CaTiN$_2$ (space group No. 59), neutral Ti monovacancy, under titanium-rich conditions | r2SCAN meta-GGA | formation energy without structural relaxation: 11.75 eV
beta-Li$_3$TaO$_4$ (space group No. 15), holes | r²SCAN + spin-orbit coupling | maximum S²σ/τ at 300 K: 15 ×10¹⁰ W/(m K² s) | maximum S²σ/τ at 600 K: 22 ×10¹⁰ W/(m K² s) | maximum S²σ/τ at 900 K: 23 ×10¹⁰ W/(m K² s)
CaMn$_2$As$_2$ (space group No. 139) | r²SCAN + spin-orbit coupling | μ$_{orb}$ of Mn (spins ∥ c): 0.018 μ_B | orbital magnetic moment of manganese with spins along the a axis: 0.015 μ_B
La3IrZn (space group Fmmm) | r2SCAN meta-GGA | Ir-site V$_{zz}$: 6.74 ×10²¹ V/m² | iridium electric field gradient (EFG) asymmetry parameter: 0.23 | modulus of the iridium nuclear quadrupole coupling e²Qq/h: 133 MHz | position of the highest-frequency peak in the iridium NQR spectrum: 67.1 MHz
CsAuS (space group No. 63) | r²SCAN+rVV10 | modulus of the gold nuclear quadrupole coupling e²Qq/h: 743 MHz | position of the highest-frequency peak in the gold NQR spectrum: 372 MHz
NiRuRhPt (space group No. 119) | r2SCAN meta-GGA | Ru-site V$_{zz}$: -0.61 ×10²¹ V/m²
Fe$_4$Pd$_4$Pt (space group No. 139) | r²SCAN + spin-orbit coupling | μ$_{orb}$ of Fe (spins ∥ c): 0.066 μ_B | μ$_{orb}$ of Pd (spins ∥ c): 0.032 μ_B | μ$_{orb}$ of Pt (spins ∥ c): 0.111 μ_B | orbital magnetic moment of iron with spins along the a axis: 0.067 μ_B | orbital magnetic moment of palladium with spins along the a axis: 0.028 μ_B | orbital magnetic moment of platinum with spins along the a axis: 0.128 μ_B
YFeNiSi$_2$ (space group No. 119) | r2SCAN meta-GGA | Curie–Weiss temperature: 44 K